Computed values

Compound; Symmetry; Case; Functional; Remark; Result; observed
InGaSe2; #164; nanosheet, 1 layer thick; PBEsol+D3(BJ); doubtful; E_vac − E_CBM 4.2 eV; -
RhPt; R-3m; (11-20) surface, 8.2 Å film; GGA-PBEsol; -; work function 5.1 eV; -
CdSnAs2; #166; Ga_Sn defect, 1 of 7 replaced; MACE-MPA-0 (machine-learned potential); -; substitutional energy 0.1 eV; -
rock-salt NbC; #225; (001)-oriented surface, film thickness 4.4 Å; GGA-PBE; doubtful: it includes the strain energy of another functional's geometry; surface formation energy 1.5 J m-2; NbC (Fm-3m): mean surface energy = 2.35 J/m²
InGa5Se4S2; #8; nanosheet, N = 2 layers; PBE+D3(BJ); doubtful; E_vac − E_CBM 4.0 eV; -
MgHgS2; #123; (110)-oriented surface, film thickness 13.6 Å; GGA-PBEsol; -; density of electronic states g(E) within roughly 0.2 eV on either side of the Fermi level 0.217 states/eV per atom; -
t-ZrO2; -; (100)-oriented surface, film thickness 5.3 Å; rigid-ion Morse (force field); doubtful; surface formation energy 2.5 J m-2; ZrO2 (tetragonal, P42/nmc): mean surface energy = 0.9 J/m² (powder, nanostructure, surface enthalpy, nanocrystalline, area from XRD crystallite size, oxide melt solution calorimetry)
rhombohedral Sb; -; Sn_Sb defect, 1 of 32 replaced; r²SCAN; doubtful; density of electronic states g(E) within roughly 0.4 eV on either side of the Fermi level 0.154 states/eV per atom; -
Co2PtNiAl4; #38; -; GGA-PBE; -; volume 13 Å^3/atom; -
Mo2SeS3; -; nanosheet; GFN1-xTB (tight binding); -; hole eff. mass (directional harmonic avg.) 1.356 m₀; -
Al3N2As; #44; -; PBE+D3; -; density of electronic states g(E) within roughly 0.4 eV on either side of the Fermi level 0.132 states/eV per atom; -
zinc-blende AlN; -; -; GGA-PBEsol; -; formation energy -1.5 eV per atom; AlN (hexagonal, P63mc): formation enthalpy = -318 kJ/mol (298 K)
pyrite-type SiP2; -; Ge_Si defect, 1 of 8 replaced; GGA-PBEsol; -; density of electronic states g(E) within roughly 0.4 eV on either side of the Fermi level 0.152 states/eV per atom; -
Ir2ZnSi2; P-3m1; (0001) surface, 16.5 Å film; GGA-PBE; -; surface formation energy 1.3 J m-2; -
GaAlP2; #160; neutral Ga_Al defect, 28-atom cell, chemical potentials of the pure elements; GGA-PBE; -; formation enthalpy 0.1 eV; -
NiAgCu2; I-4m2; (100) surface, 3.7 Å film; DFT-LDA; -; work function 5.0 eV; -
TaNbCN; #156; Pb_Ta defect, 1 of 9 replaced; PET-OMAD-S (machine-learned potential); -; substitutional energy 7.2 eV; -
Ga3SeS2; C2/m; sheet, 2 layers; PBE+D3(BJ); -; valence band maximum below the vacuum level 5.7 eV; -
rock-salt TaC; #225; (001)-oriented surface, film thickness 17.9 Å; GGA-PBE; -; density of electronic states g(E) within roughly 0.2 eV on either side of the Fermi level 0.331 states/eV per atom; -
Mg2CdZnTeSO2; #6; -; r²SCAN; -; formation energy -1.4 eV per atom; -
B1 PbTe; -; (110)-oriented surface, film thickness 13.7 Å; GGA-PBEsol; -; surface formation energy 0.3 J m-2; -
Ga4TeSe3; #156; Zn_Ga defect (site 2 of 4), 1 of 16 replaced; PBE+D3(BJ); -; "a-axis lattice constant 3.855 Å; length of lattice vector c 15.91 Å; mean dopant-site bond length (CN = 4) 2.553 Å; relative change in volume per atom -1.228 %"; -
WS2; -; nanosheet; GGA-PBE; -; E_vac − E_CBM 3.7 eV; -
MoP; #194; (10-10)-oriented surface, film thickness 5.5 Å; PW91; doubtful: it includes the strain energy of another functional's geometry; surface formation energy 1.5 J m-2; -